DFT results

MgCp2 adsorbed on bare θ-TaN(0001), ending in Ta, molecularly adsorbed at 1.12 per nm² / rev-vdW-DF2 (remark: partly dissociated, with a bond stretched by over 18%; the surface is metastable, as it has a lower form; at best metastable, as a reacted form is lower in r2SCAN+rVV10) / length of the shortest adsorbate-to-surface Mg-Ta bond 2.87 Å